formula & space group & case & theory & surface energy [J/m2] \\
\hline
YPt7O15F & R3 & (11-20) surface & r²SCAN & 1.4 \\
(110)-oriented Ra$_{2}$InSb$_{2}$F surface & P4$_{2}$/mcm, #132 & - & r²SCAN+rVV10 & 0.6 \\